a-InGaZnO4 cooled at a rate of 270 × 10¹² K/s, In atom (neighbours O at 2.00, 2.10, 2.12, 2.18 and 2.22 Å; nearest metal Ga at 3.06 Å; 2.76 Å from the defect) at interstitial H (charge +1; as a hydroxyl; nearest metals Zn at 2.5 Å, In at 2.8 Å, In at 2.8 Å, Ga at 3.0 Å and In at 3.1 Å) by r²SCAN (remark: such values missed their lab check, which had only other elements; a learned potential made the glass) -> quadrupole coupling C_Q of ¹¹⁵In -197 MHz, field-gradient asymmetry η 0.82